Computed values

| crystal | system | method | remark | forward barrier E_a,fwd, referenced to the adsorbed reactant [eV] |
|---|---|---|---|---|
| reaction Rh(acac)(cod)* → Rh(CH3C(O)CHC(CH2)O)(cod)* + H* on Rh(211) precovered with 7.9 NH per nm² | 1.78 nm² cell, acac: acetylacetonate, cod: 1,5-cyclooctadiene | RPBE//rev-vdW-DF2 | the reactant is unbound in this method, so this means little | 1.37 |